Calculated properties

gaseous WCl5(NHtBu), name: (tert-butylamido)pentachlorotungsten by ωB97X-D3(BJ) -> widest angle at tungsten between W–Cl and W–N bonds 170 °